monoclinic As2 Ga1 In4 Sb3 (Cm, No. 8) by r²SCAN => density ρ 5.563 g/cm^3, average nearest-neighbour interatomic distance 2.654 angstrom, unit-cell parameter a 23.16 angstrom, b-axis length 4.446 angstrom, length of lattice vector c 6.286 angstrom, β (conventional cell) 105.7 °
tetragonal Co1 Cu1 (P4/mmm, No. 123) by optB88-vdW (remark: doubtful: it includes the strain energy of another functional's geometry) => ΔE_mix vs. Fm-3m Cu and Fm-3m Co 163.8 meV per atom
rhombohedral BN, neutral V(B), 50-atom cell by r2SCAN+rVV10 => net spin magnetisation per cell 3 μ_B, largest local spin magnetic moment μ_spin 0.437 μ_B
PdNiSi2 (Pmc21) by PBEsol => unit-cell parameter a 3.373 angstrom, b-axis length 5.842 angstrom, length of lattice vector c 5.348 angstrom, density ρ 6.975 g/cm^3, average nearest-neighbour interatomic distance 2.325 angstrom, minimum distance between any two atoms 2.302 angstrom
rhombohedral Co3 Ni1 O6 (R3, No. 146) by PBEsol => DOS near E_F (about ±0.4 eV) 0.525 states/eV per atom, spin polarisation near the Fermi level 28.78 %, largest local spin magnetic moment μ_spin 0.698 μ_B
hexagonal Hf1 N2 V1 (P-6m2, No. 187), (11-20) surface, 8.9 Å film by PBE => E_surf 1.9 J m-2
trigonal Al1 B1 P2 (P3m1, No. 156), Sc(Al), 1 in 9 by PBE => unit-cell parameter a 3.504 angstrom, length of lattice vector c 6.114 angstrom, avg. dopant–NN distance (4 neighbors) 2.425 angstrom, relative change in volume per atom 0.675 %
orthorhombic K2 Li1 Na1 O12 Ta4 (Amm2, No. 38) by PBE (remark: doubtful: it includes the strain energy of another functional's geometry) => alloy formation enthalpy from the Pmm2 parent compounds KLiTa2O6 and KNaTa2O6 1.341 meV per atom
tetragonal Al1 Co1 Ru1 (I4mm, No. 107), (100) surface, 7.1 Å film by MACE-MPA-0 (machine-learned potential) => E_surf 2.4 J m-2
monoclinic Ca2 Cu3 O6 Sr1 (P2/m, No. 10), Cl(O) (site 1 of 2), 1 in 12 by PBEsol => DOS near E_F (about ±0.4 eV) 0.176 states/eV per atom
monoclinic Hf1 S2 Se2 Sn1 (P2/m, No. 10), nanosheet, 3 layers by PBE+D3(BJ) => average nearest-neighbour interatomic distance 2.600 angstrom, z_max − z_min of the atomic positions 15.35 angstrom, mean layer spacing 6.027 angstrom
BaPb3 (R-3m) by PBEsol => mean atomic volume 32 Å3/atom
phi-AgIn2 (I4/mcm, No. 140), (101) surface, 13.4 Å film by r²SCAN => E_vac − E_F 4.1 eV
BiSbSe3 (R3m) by MACE-MPA-0+D3(BJ) (machine-learned potential) (remark: without LO-TO splitting) => highest-frequency Γ mode without LO–TO splitting 202 cm⁻¹
tetragonal Hf1 N3 Ti2 (I4/mmm, No. 139), Zr(Hf), 1 in 5 by MACE-MPA-0 (machine-learned potential) => substitution energy 0.4 eV
GaAl3P3As (Pmm2), neutral Ga vacancy, 32-atom cell, from the pure elements by MACE-MPA-0 (machine-learned potential) => E_form 3.4 eV